Simulation summary

normal spinel magnesium aluminate / PBEsol / harmonic mean of the directional hole effective masses: 2.615 m_0